We ran GGA-PBEsol on the tungsten digermanide(110) surface [I4/mmm] (film thickness 7.0 Å) and found that its density of states within about 0.2 eV of the Fermi energy is 0.627 states/eV per atom.

When the Ti₂Nb₅(110) surface [C2/m] (film thickness 13.5 Å) is calculated with LDA, the density of states within about 0.2 eV of the Fermi energy is 1.560 states/eV per atom.